Task: estimate the r2SCAN result for monoclinic BiY₂SbSe₆ (#6).
Answer: mh* (harmonic average over directions) 0.738 m_e